{"compound": "MnNiCo2Pd12", "space_group": "I4/mmm", "method": "DFT-r2SCAN", "remark": "doubtful: it includes the strain energy of another functional's geometry", "enthalpy of mixing ΔH_mix from the P4/mmm end members MnCoPd6 and NiCoPd6 [meV/atom]": 1.181}